A neutral As vacancy (next to 2 Al and 2 In) in In3AlAs4 (Amm2) (32-atom cell, from the pure elements) was studied in GGA-PBEsol (remark: doubtful), where its E_f equals 3.01 eV.

Within HSE, a neutral Mg monovacancy (VMg) in monoclinic KMgAuSe₂ (P2/c, No. 13) (30-atom cell, from the pure elements) (remark: doubtful: it includes the strain energy of another functional's geometry) is found to have an E_f of 4.09 eV.

A neutral Au-on-vanadium antisite (Au_V) in cubic V₆IrAu (Pm-3, No. 200) (32-atom cell, from the pure elements) was studied in r²SCAN, where its E_f equals 1.03 eV.

A neutral In monovacancy (VIn) in triclinic InGaTe₃ (P1, No. 1) (30-atom cell, from the pure elements) was studied in PBEsol+D3 (remark: doubtful: it includes the strain energy of another functional's geometry), where its E_f equals 1.82 eV.

Within HSE, a neutral Zr vacancy (next to 3 C and 3 N) in Zr8C3N4 (C2/m) (30-atom cell, from the pure elements) (remark: doubtful: it includes the strain energy of another functional's geometry) is found to have an E_f of 6.84 eV.

A neutral Te vacancy (site 1 of 2) in Y8SbAs3Te4 (R-3m) (32-atom cell, from the pure elements) was studied in MS-B86bl (remark: doubtful: it includes the strain energy of another functional's geometry), where its E_f equals 3.37 eV.

A neutral O monovacancy (VO) (next to 1 La and 3 Y) in trigonal LaYCN₂O₂ (P3m1, No. 156) (28-atom cell, from the pure elements) was studied in SevenNet-l3i5 (machine-learned potential), where its E_f equals 5.77 eV.

A neutral Mg-on-Zn antisite (MgZn) (next to 1 S and 3 Te) in trigonal MgZn₂S₂Te (P3m1, No. 156) (54-atom cell, from the pure elements) was studied in GGA-PBEsol, where its E_f equals -0.60 eV.

Within r²SCAN+rVV10, a neutral Te monovacancy (VTe) (site 1 of 3) in monoclinic Pb₈Se₃Te₅ (P2/m, No. 10) (32-atom cell, from the pure elements) (remark: doubtful) is found to have an E_f of 2.51 eV.

A neutral As-on-S antisite (site 2 of 2) in La8As3PS4 (R-3m) (32-atom cell, from the pure elements) was studied in GGA-PBEsol, where its E_f equals 1.45 eV.

Within MS-PBEl, a neutral Zn vacancy (next to 3 S and 1 Se) in Zn5S2SeTe2 (R3m) (40-atom cell, from the pure elements) (remark: doubtful: it includes the strain energy of another functional's geometry) is found to have an E_f of 2.84 eV.

A neutral Y monovacancy (VY) in cubic Y₂Pd₆B (Fm-3m, No. 225) (36-atom cell, from the pure elements) was studied in HSE (remark: doubtful: it includes the strain energy of another functional's geometry), where its E_f equals 2.88 eV.

Within r²SCAN, a neutral Mn monovacancy (VMn) in orthorhombic HfMnInS₃ (Cmcm, No. 63) (36-atom cell, from the pure elements) (remark: not the ground state) is found to have an E_f of 0.06 eV.

Within optB88-vdW, a neutral Cd monovacancy (VCd) in orthorhombic Mg₂Cd₂S₃Se (Cmmm, No. 65) (32-atom cell, from the pure elements) (remark: doubtful: it includes the strain energy of another functional's geometry) is found to have an E_f of 2.41 eV.

Within LAK, a neutral As-on-Al antisite (site 2 of 8) in Al8PAs5Sb2 (Pm) (48-atom cell, from the pure elements) (remark: doubtful: it includes the strain energy of another functional's geometry) is found to have an E_f of 2.69 eV.

Within PET-OMAD-S (machine-learned potential), a neutral Sn-on-Cd antisite (SnCd) (site 2 of 2) in tetragonal Cd₃SnS₄ (P4/mmm, No. 123) (32-atom cell, from the pure elements) is found to have an E_f of 0.21 eV.

A neutral Sb monovacancy (VSb) in rhombohedral Al₇P₄Sb₃ (R3, No. 146) (42-atom cell, from the pure elements) was studied in LDA (remark: doubtful: it includes the strain energy of another functional's geometry), where its E_f equals 3.66 eV.

Within r²SCAN+rVV10, a neutral B-on-Ni antisite (BNi) in tetragonal HfNi₂B₂ (I4/mmm, No. 139) (25-atom cell, from the pure elements) is found to have an E_f of 1.22 eV.

Within HSE, a neutral Ca self-interstitial (Caᵢ) in monoclinic CaIn₂SnTe₄ (P2/m, No. 10) (32-atom cell, from the pure elements) (remark: doubtful: it includes the strain energy of another functional's geometry) is found to have an E_f of -1.47 eV.

Within revTPSS, a neutral P-on-Sb antisite (PSb) (next to 4 Ga) in monoclinic Ga₃AlP₂Sb₂ (Pm, No. 6) (32-atom cell, from the pure elements) (remark: doubtful: it includes the strain energy of another functional's geometry) is found to have an E_f of -0.54 eV.

A neutral S monovacancy (VS) (next to 2 Cd and 4 Pb) in orthorhombic PbCdSTe (Pmm2, No. 25) (32-atom cell, from the pure elements) was studied in r²SCAN+rVV10+SOC (remark: doubtful: it includes the strain energy of another functional's geometry), where its E_f equals 2.03 eV.

Within mBEEF, a neutral Sb-on-P antisite (SbP) (site 1 of 3) in triclinic In₄P₃Sb (P1, No. 1) (32-atom cell, from the pure elements) (remark: doubtful: it includes the strain energy of another functional's geometry) is found to have an E_f of 0.31 eV.

A neutral Ga monovacancy (VGa) (next to 3 As and 1 P) in orthorhombic Ga₅P₃As₂ (Imm2, No. 44) (50-atom cell, from the pure elements) was studied in PET-OMat-S (machine-learned potential), where its E_f equals 3.07 eV.

Within PET-OMAD-S (machine-learned potential), a neutral Zr monovacancy (VZr) in trigonal Zr₃IrGa₅ (P31m, No. 157) (27-atom cell, from the pure elements) is found to have an E_f of 2.75 eV.